Calculated properties

- α-quartz SiO2(10-10) with 7.6 vicinal silanols per nm², etch step (*O)3Si(OH) + HF(g) + HF(g) → (*O)2SiF(OH) + *OH + HF(g) (HF breaking the Si-O back bond, with a second HF as the proton's relay), supercell cross-section 1.31 nm²: rev-vdW-DF2//r2SCAN+rVV10 (remark: r2SCAN+rVV10 missed its lab check on barriers) activation energy from the adsorbed state 1.81 eV, E_TS (relative to separated reactants) 0.71 eV, reverse energy barrier ΔE‡ relative to an intermediate 0.23 eV